DFT results

antipolar Pbca Hf0.5Zr0.5O2 (100) slab in vacuum (6 cation layers), (hkl) in the 10.0 × 5.2 × 5.1 Å cell setting, Hf/Zr ordered in alternate planes, in-plane ε_xx = ε_yy = -3%, no adsorbates by one-shot HSE06 on r2SCAN+rVV10 orbitals and geometries (remark: not checked against measurements) => energy of the equally strained crystal that it was cut from relative to the bulk monoclinic (P21/c) phase without strain 136.7 meV per cation